crystal; space group; case; theory; remark; result
bare Mo(110) facet; -; "reaction NMe2* + H* → HNMe2 (ligand's removal by adsorbed hydrogen; following HNMe2 → NMe2* + H*), 1.12 nm² cell"; transition-state theory on RPBE//r2SCAN+rVV10; "not checked against measurements; the products lie above the transition state"; "log10 of the rate constant in s⁻¹ at 100 °C -7.8; log10 of the rate constant in s⁻¹ at 200 °C -3.3; log10 of the rate constant in s⁻¹ at 300 °C -0.4; log10 of the rate constant in s⁻¹ at 400 °C 1.7"
vanadium disilicide; P6222, hexagonal; hydrogen trapped by the vanadium vacancy, H next to 1 V and 2 Si, including the vacancy's formation, H taken from H2 gas, removed V referred to the pure element; PBEsol on rescaled r2SCAN geometries; not checked against measurements; "solution energy without ZPE correction 3.49 eV; solution energy including r2SCAN zero-point energy 3.55 eV"
wurtzite ZnO; P63mc; Na on Zn's site next to interstitial H, charge 0, Cs symmetry, local vibrational mode: the 2nd highest of 4, a bend or wag of H across its bond to O; DFT-r2SCAN; -; "deuterium isotopic shift Δν in the harmonic approximation (D substituted for the defect H) -241.5 cm-1; H/D wavenumber ratio in the harmonic approximation on deuteration of the defect 1.377"
B19 MoRh; -; -; DFT-HSE06; "not checked against measurements; the lattice has imaginary phonons at 295 K in one or more functionals"; "resistivity–mean free path product for transport along a, constant-λ approximation 6.89 ×10⁻¹⁶ Ω m²; ρ₀λ product along b (constant mean free path approximation) 5.22 ×10⁻¹⁶ Ω m²; (ρ₀λ)_c, constant mean free path 7.50 ×10⁻¹⁶ Ω m²; (ρ₀λ)_avg, average over transport directions, constant mean free path 6.38 ×10⁻¹⁶ Ω m²"
gas-phase proton-transfer reaction MoOCl4 + HCOOH → MoO(HCOO)Cl3 + HCl; -; -; transition-state theory with Eckart tunneling on ωB97M-V//ωB97X-D3(BJ); "this method missed its lab check on rates; overstated, as the saddle lies below the reactants"; "decadic logarithm of the fraction of reactive collisions in the infinite-pressure limit at 100 °C -3.3; decadic logarithm of the fraction of reactive collisions in the infinite-pressure limit at 200 °C -3.6; decadic logarithm of the fraction of reactive collisions in the infinite-pressure limit at 300 °C -3.7; decadic logarithm of the fraction of reactive collisions in the infinite-pressure limit at 400 °C -3.7"
CO2 on Si(100)-(2×1) where every dimer carries one OH on one atom and one H on the other, the OH always on the same side of the row; -; coverage 0.85 per nm², intact; RPBE-D3//r2SCAN+rVV10; "not checked against measurements; at best metastable, as a reacted form is lower in r2SCAN+rVV10"; ΔE_ads (negative means binding) -0.23 eV
amorphous In-Ga-Zn oxide (In:Ga:Zn = 2:2:1); -; "Zn atom (neighbours O at 1.88, 1.94, 2.01 and 2.03 Å; nearest metal In at 2.92 Å; 2.66 Å from the defect) at interstitial H (charge +1; as a hydroxyl; nearest metals Ga at 2.3 Å, Ga at 2.4 Å, Ga at 2.6 Å, Zn at 2.7 Å and In at 2.7 Å)"; HSE06 on r2SCAN geometries; "such values missed their lab check; a learned potential made the glass"; "nuclear quadrupole coupling constant C_Q of ⁶⁷Zn -27.6 MHz; asymmetry η_Q of the quadrupole coupling tensor 0.34"
dissociation of adsorbed SiBr3 into SiBr2* and Br* on Si-terminated TaSi2(10-12); -; -; harmonic transition-state theory on rev-vdW-DF2; this method missed its lab check on barriers; "decadic logarithm of the forward rate coefficient in s⁻¹ at 200 °C 11.0; decadic logarithm of the forward rate coefficient in s⁻¹ at 300 °C 11.3; decadic logarithm of the forward rate coefficient in s⁻¹ at 400 °C 11.5; log10 of the site-normalized backward rate constant in s⁻¹ at unit coverages, 300 °C 8.7"